ZrO2 + 6.25 at.% Y (cation basis), orthorhombic Pbca, antipolar, with 1.56% of O sites empty to balance the dopant charge, polar-phase (111) in-plane lattice, ε_∥ = +1%, this phase in its lowest-energy epitaxial orientation, single quasirandom Zr30Y2O63 supercell; r²SCAN+rVV10 (remark: not checked against measurements); shortest edge of the pseudocubic cell: 5.076 Å; middle edge of the pseudocubic cell: 5.133 Å; longest edge of the pseudocubic cell: 5.289 Å
t-phase ZrO2 (P42/nmc) with 18.8% Gd (cation-site basis) and 4.69% compensating O vacancies (O-site basis), no applied stress, one SQS realization with cell contents Zr26Gd6O61; r²SCAN+rVV10 (remark: not checked against measurements; nearer to cubic than to tetragonal); shortest edge of the pseudocubic cell: 5.155 Å; middle edge of the pseudocubic cell: 5.163 Å; longest edge of the pseudocubic cell: 5.163 Å
t-phase ZrO2 (P42/nmc) with 3.12% Zn (cation-site basis) and 1.56% compensating O vacancies (O-site basis), no applied stress, one SQS realization with cell contents Zr31ZnO63; DFT (LDA) (remark: not checked against measurements); shortest edge of the pseudocubic cell: 5.033 Å; middle edge of the pseudocubic cell: 5.033 Å; longest edge of the pseudocubic cell: 5.103 Å
Si-doped tetragonal HfO2 (P42/nmc) with 6.25% of the cation sites substituted, polar-phase (111) in-plane lattice, ε_∥ = +1%, this phase in its lowest-energy epitaxial orientation, single quasirandom Hf30Si2O64 supercell; DFT (LDA) (remark: not checked against measurements; the tetragonal cell is distorted, and is tetragonal only on average); shortest edge of the pseudocubic cell: 4.968 Å; middle edge of the pseudocubic cell: 5.044 Å; longest edge of the pseudocubic cell: 5.122 Å
polar orthorhombic (Pca21) ZrO2 with Gd on 6.25% of the cation sites and compensating vacancies on 1.56% of the O sites, clamped to the polar phase's (001) plane at -3% biaxial strain, in its own lowest orientation, one quasi-random Zr30Gd2O63 cell; DFT (LDA) (remark: not checked against measurements); shortest edge of the pseudocubic cell: 4.891 Å; middle edge of the pseudocubic cell: 5.059 Å; longest edge of the pseudocubic cell: 5.294 Å
Sb-doped monoclinic Hf0.5Zr0.5O2 (P21/c) with Sb on 12.5% of cation sites and charge-compensating vacancies on 3.12% of O sites, no applied stress, one SQS realization with cell contents Hf14Zr14Sb4O62; DFT-PBEsol (remark: not checked against measurements); shortest edge of the pseudocubic cell: 5.159 Å; middle edge of the pseudocubic cell: 5.181 Å; longest edge of the pseudocubic cell: 5.369 Å
Te-substituted HfO2 (monoclinic, P21/c) with a Te cation fraction of 6.25%, no applied stress, one SQS realization with cell contents Hf30Te2O64; r²SCAN+rVV10 (remark: not checked against measurements); shortest edge of the pseudocubic cell: 5.117 Å; middle edge of the pseudocubic cell: 5.184 Å; longest edge of the pseudocubic cell: 5.301 Å
tetragonal HfO2:Al,Nb (P42/nmc, 3.12% Al and 3.12% Nb relative to all cations), no applied stress, one SQS realization with cell contents Hf30AlNbO64; DFT-HSE06 (remark: not checked against measurements; the tetragonal cell is distorted, and is tetragonal only on average); shortest edge of the pseudocubic cell: 5.070 Å; middle edge of the pseudocubic cell: 5.099 Å; longest edge of the pseudocubic cell: 5.249 Å
m-ZrO2 (space group P21/c) with substitutional La at 6.25% of cation sites and H at 3.12% of anion sites, no applied stress, one SQS realization with cell contents Zr30La2O62H2; r²SCAN+rVV10 (remark: not checked against measurements); shortest edge of the pseudocubic cell: 5.156 Å; middle edge of the pseudocubic cell: 5.262 Å; longest edge of the pseudocubic cell: 5.299 Å
m-Hf0.5Zr0.5O2 (space group P21/c) with substitutional La at 3.12% of cation sites and F at 1.56% of anion sites, no applied stress, one SQS realization with cell contents Zr16Hf15LaO63F; DFT (LDA) (remark: not checked against measurements); shortest edge of the pseudocubic cell: 5.092 Å; middle edge of the pseudocubic cell: 5.178 Å; longest edge of the pseudocubic cell: 5.241 Å
Hf0.5Zr0.5O2 + 6.25 at.% Gd (cation basis), orthorhombic Pbca, antipolar, with 1.56% of O sites empty to balance the dopant charge, polar-phase (111) in-plane lattice, ε_∥ = 0%, this phase in its lowest-energy epitaxial orientation, single quasirandom Hf15Zr15Gd2O63 supercell; r²SCAN+rVV10 (remark: not checked against measurements); shortest edge of the pseudocubic cell: 5.037 Å; middle edge of the pseudocubic cell: 5.097 Å; longest edge of the pseudocubic cell: 5.258 Å
monoclinic (P21/c) HfO2 with Sc on 12.5% of the cation sites and Nb on 12.5% of the cation sites, stress-free, one quasi-random Hf24Sc4Nb4O64 cell; DFT (LDA) (remark: not checked against measurements); shortest edge of the pseudocubic cell: 5.024 Å; middle edge of the pseudocubic cell: 5.121 Å; longest edge of the pseudocubic cell: 5.191 Å
t-phase Hf0.25Zr0.75O2 (P42/nmc) with 6.25% Sc (cation-site basis) and 1.56% compensating O vacancies (O-site basis), no applied stress, one SQS realization with cell contents Zr23Hf7Sc2O63; r²SCAN+rVV10 (remark: not checked against measurements); shortest edge of the pseudocubic cell: 5.071 Å; middle edge of the pseudocubic cell: 5.071 Å; longest edge of the pseudocubic cell: 5.168 Å
(Al,Sc):Hf0.5Zr0.5O2, tetragonal P42/nmc, 6.25% Al plus 6.25% Sc cation-site substitution with compensating vacancies on 3.12% of O sites, no applied stress, one SQS realization with cell contents Hf14Zr14Al2Sc2O62; DFT-HSE06 (remark: not checked against measurements; the tetragonal cell is distorted, and is tetragonal only on average); shortest edge of the pseudocubic cell: 5.062 Å; middle edge of the pseudocubic cell: 5.083 Å; longest edge of the pseudocubic cell: 5.161 Å
In-doped monoclinic ZrO2 (P21/c) with In on 6.25% of cation sites and charge-compensating vacancies on 1.56% of O sites, polar-phase (001) in-plane lattice, ε_∥ = 0%, this phase in its lowest-energy epitaxial orientation, single quasirandom Zr30In2O63 supercell; DFT-r2SCAN (remark: not checked against measurements); shortest edge of the pseudocubic cell: 5.080 Å; middle edge of the pseudocubic cell: 5.285 Å; longest edge of the pseudocubic cell: 5.320 Å
Ce-substituted Hf0.5Zr0.5O2 (monoclinic, P21/c) with a Ce cation fraction of 3.12%, no applied stress, one SQS realization with cell contents Zr16Hf15CeO64; r²SCAN+rVV10; shortest edge of the pseudocubic cell: 5.124 Å; middle edge of the pseudocubic cell: 5.221 Å; longest edge of the pseudocubic cell: 5.284 Å
(Gd,Ti):ZrO2, tetragonal P42/nmc, 12.5% Gd plus 6.25% Ti cation-site substitution with compensating vacancies on 3.12% of O sites, no applied stress, one SQS realization with cell contents Zr26Gd4Ti2O62; DFT-HSE06 (remark: not checked against measurements; the tetragonal cell is distorted, and is tetragonal only on average); shortest edge of the pseudocubic cell: 5.107 Å; middle edge of the pseudocubic cell: 5.140 Å; longest edge of the pseudocubic cell: 5.164 Å
antipolar Pbca ZrO2 co-doped with 3.12% Gd and 3.12% Ga on the cation sublattice and charge-compensated by 1.56% vacancies on the O sublattice, no applied stress, one SQS realization with cell contents Zr30GdGaO63; DFT-PBEsol (remark: not checked against measurements); shortest edge of the pseudocubic cell: 5.032 Å; middle edge of the pseudocubic cell: 5.086 Å; longest edge of the pseudocubic cell: 5.245 Å
m-ZrO2 (space group P21/c) with substitutional Al at 6.25% and Sc at 6.25% of cation sites plus charge-compensating vacancies at 3.12% of O sites, no applied stress, one SQS realization with cell contents Zr28Al2Sc2O62; DFT-HSE06 (remark: not checked against measurements); shortest edge of the pseudocubic cell: 5.151 Å; middle edge of the pseudocubic cell: 5.158 Å; longest edge of the pseudocubic cell: 5.292 Å
polar orthorhombic (Pca21) ZrO2 with Y on 6.25% of the cation sites and Ta on 6.25% of the cation sites, clamped to the polar phase's (001) plane at 0% biaxial strain, in its own lowest orientation, one quasi-random Zr28Y2Ta2O64 cell; r²SCAN+rVV10 (remark: not checked against measurements); shortest edge of the pseudocubic cell: 5.069 Å; middle edge of the pseudocubic cell: 5.091 Å; longest edge of the pseudocubic cell: 5.274 Å
tetragonal-phase HfO2 with space group P42/nmc, film constrained in plane to the (001) net of the polar phase, biaxially strained by -1%, in its own energetically favored orientation; DFT-r2SCAN (remark: not checked against measurements); shortest edge of the pseudocubic cell: 4.980 Å; middle edge of the pseudocubic cell: 5.081 Å; longest edge of the pseudocubic cell: 5.194 Å
antipolar orthorhombic ZrO2 (space group Pbca) in which germanium substitutes for 6.25% of the cations by filling consecutive cation layers one at a time (layers normal to b of the polar phase), Zr30Ge2O64 cell at its equilibrium lattice parameters; r²SCAN+rVV10 (remark: not checked against measurements); shortest edge of the pseudocubic cell: 5.025 Å; middle edge of the pseudocubic cell: 5.064 Å; longest edge of the pseudocubic cell: 5.232 Å
(Al,Gd):ZrO2, tetragonal P42/nmc, 6.25% Al plus 6.25% Gd cation-site substitution with compensating vacancies on 3.12% of O sites, no applied stress, one SQS realization with cell contents Zr28Al2Gd2O62; DFT-r2SCAN (remark: not checked against measurements); shortest edge of the pseudocubic cell: 5.090 Å; middle edge of the pseudocubic cell: 5.136 Å; longest edge of the pseudocubic cell: 5.155 Å
HfO2 in the monoclinic P21/c phase with Zr on 25% of cation sites, the dopants occupying adjacent cation planes in turn, planes perpendicular to the polar-phase b axis, Hf24Zr8O64 cell at its equilibrium lattice parameters; DFT-r2SCAN; shortest edge of the pseudocubic cell: 5.124 Å; middle edge of the pseudocubic cell: 5.192 Å; longest edge of the pseudocubic cell: 5.303 Å
vacancy-compensated Ca-doped Pca2₁ ZrO2, Ca on 3.12% of cation sites and vacancies on 1.56% of O sites, polar-phase (001) in-plane lattice, ε_∥ = 0%, this phase in its lowest-energy epitaxial orientation, single quasirandom Zr31CaO63 supercell; DFT (LDA) (remark: not checked against measurements); shortest edge of the pseudocubic cell: 5.020 Å; middle edge of the pseudocubic cell: 5.051 Å; longest edge of the pseudocubic cell: 5.214 Å
tetragonal (P42/nmc) ZrO2 with Ge on 3.12% of the cation sites and uncompensated vacancies on 1.56% of the O sites, stress-free, one quasi-random Zr31GeO63 cell; DFT-HSE06 (remark: not checked against measurements); shortest edge of the pseudocubic cell: 5.075 Å; middle edge of the pseudocubic cell: 5.075 Å; longest edge of the pseudocubic cell: 5.202 Å
t-phase ZrO2 (P42/nmc) with 3.12% Ba (cation-site basis) and 1.56% compensating O vacancies (O-site basis), polar-phase (111) in-plane lattice, ε_∥ = -3%, this phase in its lowest-energy epitaxial orientation, single quasirandom Zr31BaO63 supercell; DFT-PBEsol (remark: not checked against measurements; the tetragonal cell is distorted, and is tetragonal only on average); shortest edge of the pseudocubic cell: 5.128 Å; middle edge of the pseudocubic cell: 5.135 Å; longest edge of the pseudocubic cell: 5.274 Å
Y-doped monoclinic HfO2 (P21/c) with Y on 6.25% of cation sites and charge-compensating vacancies on 1.56% of O sites, polar-phase (001) in-plane lattice, ε_∥ = +2%, this phase in its lowest-energy epitaxial orientation, single quasirandom Hf30Y2O63 supercell; DFT (LDA) (remark: not checked against measurements); shortest edge of the pseudocubic cell: 5.092 Å; middle edge of the pseudocubic cell: 5.092 Å; longest edge of the pseudocubic cell: 5.298 Å
tetragonal (P42/nmc) ZrO2 with C on 6.25% of the cation sites, stress-free, one quasi-random Zr30C2O64 cell; r²SCAN+rVV10 (remark: not checked against measurements; the tetragonal cell is distorted, and is tetragonal only on average); shortest edge of the pseudocubic cell: 5.097 Å; middle edge of the pseudocubic cell: 5.101 Å; longest edge of the pseudocubic cell: 5.197 Å
tetragonal HfO2:La,Ta (P42/nmc, 12.5% La and 12.5% Ta relative to all cations), no applied stress, one SQS realization with cell contents Hf24La4Ta4O64; DFT-PBEsol (remark: not checked against measurements; the tetragonal cell is distorted, and is tetragonal only on average); shortest edge of the pseudocubic cell: 5.120 Å; middle edge of the pseudocubic cell: 5.135 Å; longest edge of the pseudocubic cell: 5.246 Å
t-phase ZrO2 (P42/nmc) doped with 6.25% Y (cation-site basis) and 3.12% F (anion-site basis), no applied stress, one SQS realization with cell contents Zr30Y2O62F2; DFT-r2SCAN (remark: not checked against measurements); shortest edge of the pseudocubic cell: 5.114 Å; middle edge of the pseudocubic cell: 5.116 Å; longest edge of the pseudocubic cell: 5.242 Å
Al-doped monoclinic HfO2 (P21/c) with Al on 6.25% of cation sites and charge-compensating vacancies on 1.56% of O sites, polar-phase (001) in-plane lattice, ε_∥ = -3%, this phase in its lowest-energy epitaxial orientation, single quasirandom Hf30Al2O63 supercell; DFT-r2SCAN (remark: not checked against measurements); shortest edge of the pseudocubic cell: 4.860 Å; middle edge of the pseudocubic cell: 5.086 Å; longest edge of the pseudocubic cell: 5.394 Å